First-principles data

gaseous SbH2(SH), name: dihydrido(sulfanyl)antimony | ωB97M-V//ωB97X-D3(BJ) (remark: not checked against measurements) | first vertical ionization energy 9.56 eV | adiabatic IE 8.95 eV | adiabatic electron affinity Eea 0.48 eV | vertical detachment energy of the anion 1.29 eV
gaseous Ni(OAc)2, name: bis(acetato)nickel | PBE0-D3(BJ)//ωB97X-D3(BJ) (remark: not checked against measurements; a ground state's spin is unsure) | first vertical ionization energy 9.82 eV | adiabatic IE 8.81 eV | electron affinity at the fixed neutral geometry 0.65 eV | adiabatic electron affinity Eea 1.50 eV
gaseous TiCl(OH)2, name: chlorodihydroxotitanium | ωB97M-V//ωB97X-D3(BJ) (remark: not checked against measurements) | first vertical ionization energy 8.41 eV | adiabatic IE 8.09 eV | electron affinity at the fixed neutral geometry 0.36 eV
gaseous ZrClBr3, name: tribromochlorozirconium | ωB97M-V//ωB97X-D3(BJ) | first vertical ionization energy 10.91 eV
gaseous BFI, name: fluoroiodoboron | PBE0-D3(BJ)//ωB97X-D3(BJ) (remark: not checked against measurements) | first vertical ionization energy 8.84 eV | electron affinity at the fixed neutral geometry 0.88 eV | adiabatic electron affinity Eea 1.76 eV | vertical detachment energy of the anion 3.00 eV
gaseous AuMe3(PMe3), name: trimethyl(trimethylphosphine)gold | ωB97M-V//ωB97X-D3(BJ) (remark: not checked against measurements) | first vertical ionization energy 8.05 eV | adiabatic IE 7.52 eV
gaseous Re(NMe2), name: (dimethylamido)rhenium | ωB97M-V//ωB97X-D3(BJ) (remark: not checked against measurements) | first vertical ionization energy 6.98 eV | electron affinity at the fixed neutral geometry 0.40 eV | adiabatic electron affinity Eea 0.64 eV
gaseous RhMeCl2, name: dichloro(methyl)rhodium | r2SCAN-D4//ωB97X-D3(BJ) (remark: not checked against measurements; a ground state's spin is unsure) | first vertical ionization energy 9.25 eV | adiabatic IE 9.28 eV | electron affinity at the fixed neutral geometry 2.85 eV | adiabatic electron affinity Eea 2.99 eV
gaseous InMe2(CH2Ph), name: (benzyl)dimethylindium | r2SCAN-D4//ωB97X-D3(BJ) (remark: not checked against measurements) | first vertical ionization energy 7.43 eV | adiabatic IE 6.76 eV | adiabatic electron affinity Eea 0.74 eV | vertical detachment energy of the anion 1.33 eV
gaseous AsH2(OtBu), name: (tert-butoxy)arsine | ωB97M-V//ωB97X-D3(BJ) (remark: not checked against measurements) | first vertical ionization energy 9.68 eV
gaseous FeH2(CO)2, name: dicarbonyldihydridoiron | B2GP-PLYP-D3(BJ)//ωB97X-D3(BJ) (remark: not checked against measurements) | first vertical ionization energy 9.16 eV | IE_ad (rearranged cation structure) 6.56 eV | adiabatic electron affinity Eea 1.58 eV
gaseous Zr(MeCp), name: (methylcyclopentadienyl)zirconium | B2GP-PLYP-D3(BJ)//ωB97X-D3(BJ) (remark: not checked against measurements; a ground state's spin is unsure; an electronic state is unsure) | first vertical ionization energy 5.10 eV | adiabatic IE 5.10 eV | electron affinity at the fixed neutral geometry 0.75 eV | adiabatic electron affinity Eea 0.79 eV
gaseous BMeCl, name: chloro(methyl)boron | ωB97M-V//ωB97X-D3(BJ) (remark: not checked against measurements) | first vertical ionization energy 7.90 eV | electron affinity at the fixed neutral geometry 0.23 eV | adiabatic electron affinity Eea 0.68 eV | vertical detachment energy of the anion 1.22 eV
gaseous GeEt2Cl2, name: dichlorodiethylgermane | ωB97M-V//ωB97X-D3(BJ) (remark: not checked against measurements) | first vertical ionization energy 10.15 eV | adiabatic IE 9.44 eV | adiabatic electron affinity Eea 0.67 eV | vertical detachment energy of the anion 2.66 eV
gaseous SnFCl3, name: trichlorofluorotin | r2SCAN-D4//ωB97X-D3(BJ) (remark: not checked against measurements) | first vertical ionization energy 11.57 eV | adiabatic IE 11.30 eV | electron affinity at the fixed neutral geometry 1.33 eV | adiabatic electron affinity Eea 2.64 eV | vertical detachment energy of the anion 3.60 eV
gaseous CH2(SiMe3)2, name: bis(trimethylsilyl)methane | CCSD(T)//ωB97X-D3(BJ) | first vertical ionization energy 9.75 eV | adiabatic IE 8.85 eV
gaseous PO2F, name: fluorodioxophosphorus | r2SCAN-D4//ωB97X-D3(BJ) (remark: not checked against measurements) | first vertical ionization energy 12.66 eV | adiabatic IE 12.46 eV | electron affinity at the fixed neutral geometry 0.70 eV | adiabatic electron affinity Eea 2.04 eV | vertical detachment energy of the anion 3.22 eV
gaseous GaCl3(thf), name: trichloro(tetrahydrofuran)gallium | ωB97M-V//ωB97X-D3(BJ) (remark: not checked against measurements) | first vertical ionization energy 10.94 eV | adiabatic IE 10.00 eV | adiabatic electron affinity EA_ad (anion fragments into a weakly bound complex) 1.04 eV | VDE of the anion (dissociated into weakly bound fragments) 3.49 eV
gaseous Te(NH2)(NEtMe), name: amido(ethylmethylamido)tellurium | CCSD(T)//ωB97X-D3(BJ) (remark: not checked against measurements) | first vertical ionization energy 7.99 eV | adiabatic electron affinity Eea 0.34 eV | vertical detachment energy of the anion 1.46 eV
gaseous CS2, name: carbon disulfide | CCSD(T)//ωB97X-D3(BJ) | first vertical ionization energy 10.07 eV | adiabatic IE 10.04 eV
gaseous InCl(NH2), name: amidochloroindium | PBE0-D3(BJ)//ωB97X-D3(BJ) (remark: not checked against measurements) | first vertical ionization energy 8.49 eV | adiabatic IE 7.44 eV | electron affinity at the fixed neutral geometry 1.95 eV | adiabatic electron affinity Eea 2.45 eV | vertical detachment energy of the anion 2.84 eV
gaseous GeF4(thf), name: tetrafluoro(tetrahydrofuran)germanium | ωB97M-V//ωB97X-D3(BJ) (remark: not checked against measurements) | first vertical ionization energy 11.29 eV | adiabatic IP (cation fragments into a weakly bound complex) 9.65 eV | adiabatic electron affinity EA_ad (anion fragments into a weakly bound complex) 1.24 eV | VDE of the anion (dissociated into weakly bound fragments) 4.04 eV
gaseous PH2F, name: fluorophosphine | B2GP-PLYP-D3(BJ)//ωB97X-D3(BJ) | first vertical ionization energy 10.56 eV
gaseous SiF3(OMe), name: trifluoro(methoxy)silane | r2SCAN-D4//ωB97X-D3(BJ) (remark: not checked against measurements) | first vertical ionization energy 11.75 eV | adiabatic IE 10.89 eV